DFT results

| crystal | space group | method | calculated band gap [eV] |
|---|---|---|---|
| Cu3ZnS8 | R-3 | DFT (r2SCAN) | 0.00 |